First-principles data

formula; functional; remark; minimum energy thermochemically required for the reaction at 0 K [eV]
H⁻ production by DEA to gas-phase CHCl2Br with CCl2Br as the neutral fragment; CCSD(T)//ωB97X-D3(BJ); not checked against measurements; 3.25